Pb2YSbO6 in C2/c by r²SCAN -> density 8.28 g/cm³, energy above competing phases 12 meV/atom, cohesive energy 5.00 eV/atom
NaLiTe in Pnma by r²SCAN -> density 3.56 g/cm³, energy above competing phases -15 meV/atom, cohesive energy 2.82 eV/atom
Y5Sb4S in R-3m by r²SCAN -> density 5.70 g/cm³, energy above competing phases 27 meV/atom, cohesive energy 4.92 eV/atom, states at Fermi level 0.21 per eV per atom
Tc12Fe17 in I-43m by r²SCAN -> density 9.05 g/cm³, energy above competing phases 157 meV/atom, cohesive energy 5.17 eV/atom, states at Fermi level 0.67 per eV per atom
FeCo4 in I4/m by r²SCAN -> density 8.80 g/cm³, energy above competing phases 84 meV/atom, cohesive energy 4.72 eV/atom, states at Fermi level 0.68 per eV per atom
Cs2K in I4/mmm by r²SCAN+rVV10 -> density 1.64 g/cm³, energy above competing phases -7 meV/atom, cohesive energy 0.83 eV/atom, states at Fermi level 1.10 per eV per atom
pyrochlore lutetium stannate by r²SCAN -> density 8.50 g/cm³, energy above competing phases -18 meV/atom, cohesive energy 5.98 eV/atom
Zn2SnSe4 in I-42m by r²SCAN+rVV10 -> density 5.32 g/cm³, energy above competing phases 25 meV/atom, cohesive energy 3.16 eV/atom
Rb2Al2Sb2O7 in P-3m1 by r²SCAN+rVV10 -> density 4.19 g/cm³, energy above competing phases -39 meV/atom, cohesive energy 5.03 eV/atom
AgZn2InS4 in I-42m by r²SCAN -> density 4.56 g/cm³, energy above competing phases 18 meV/atom, cohesive energy 3.25 eV/atom
Mg2Si5N8 in Cc by r²SCAN -> density 2.97 g/cm³, energy above competing phases 56 meV/atom, cohesive energy 5.61 eV/atom
TiMo2Si6 in C222 by r²SCAN -> density 5.58 g/cm³, energy above competing phases 26 meV/atom, cohesive energy 5.35 eV/atom, states at Fermi level 0.33 per eV per atom
PdCrTiO6 in P4_2nm by r²SCAN+U -> density 5.48 g/cm³, energy above competing phases 36 meV/atom
Mn5Co3 in Cmmm by r²SCAN -> density 7.65 g/cm³, energy above competing phases 53 meV/atom, cohesive energy 3.94 eV/atom, states at Fermi level 0.25 per eV per atom
Cd3BeS4 in Pmn2_1 by r²SCAN -> density 4.46 g/cm³, energy above competing phases 23 meV/atom, cohesive energy 3.24 eV/atom
tantalum ditelluride in P6_3mc by vdW-DF3-opt2 -> density 9.16 g/cm³, energy above competing phases 40 meV/atom, states at Fermi level 0.94 per eV per atom; vs observed: TaTe2 (C2/m): density 9.4 g/cm³
Ti2GaAl in P4/mmm by r²SCAN -> density 5.09 g/cm³, energy above competing phases 8 meV/atom, cohesive energy 4.44 eV/atom, states at Fermi level 0.69 per eV per atom
BeSiP2 in I-42d by optB86b-vdW -> density 2.46 g/cm³, energy above competing phases -135 meV/atom
HfAs2 in Pnma by rev-vdW-DF2 -> density 9.69 g/cm³, energy above competing phases -32 meV/atom, states at Fermi level 0.10 per eV per atom
Th2PbC in R-3m by r²SCAN -> density 11.09 g/cm³, energy above competing phases 8 meV/atom, cohesive energy 6.08 eV/atom, states at Fermi level 0.50 per eV per atom
Zr2PtSi2 in Immm by r²SCAN -> density 8.51 g/cm³, energy above competing phases 34 meV/atom, cohesive energy 6.38 eV/atom, states at Fermi level 0.48 per eV per atom
SrTa4O10 in P1 by r²SCAN -> density 8.55 g/cm³, energy above competing phases 176 meV/atom, cohesive energy 7.07 eV/atom
Cd2Co3O8 in C2/m by r²SCAN -> density 6.28 g/cm³, energy above competing phases -23 meV/atom, cohesive energy 4.19 eV/atom
ZnMnTeO6 in P-31c by r²SCAN+U -> density 5.92 g/cm³, energy above competing phases -12 meV/atom
Hf6PtC4 in Cmcm by HSE06 -> density 13.58 g/cm³, energy above competing phases 6 meV/atom
MgCdGe2As4 in I-4 by r²SCAN -> density 4.84 g/cm³, energy above competing phases 3 meV/atom, cohesive energy 3.01 eV/atom
B2 barium sulfide by r²SCAN -> density 4.91 g/cm³, energy above competing phases 199 meV/atom; vs observed: BaS (Fm-3m): density 4.25 g/cm³ (given as specific gravity)
actinium oxide in P-3m1 by r²SCAN -> density 9.09 g/cm³, energy above competing phases -464 meV/atom, cohesive energy 6.71 eV/atom; vs observed: density 9.19 g/cm³ (hexagonal La2O3 type, X-ray diffraction)
Mg2SnF6 in P-31m by r²SCAN+rVV10 -> density 3.89 g/cm³, energy above competing phases 66 meV/atom, cohesive energy 4.70 eV/atom
Ba3Cu4As4 in Immm by r²SCAN -> density 6.62 g/cm³, energy above competing phases 141 meV/atom, cohesive energy 3.65 eV/atom, states at Fermi level 0.13 per eV per atom
InAlTe2 in I4/mcm by r²SCAN+rVV10 -> density 5.44 g/cm³, energy above competing phases -10 meV/atom, cohesive energy 3.30 eV/atom
In2SiO5 in I4_1/amd by r²SCAN -> density 5.36 g/cm³, energy above competing phases 64 meV/atom, cohesive energy 5.18 eV/atom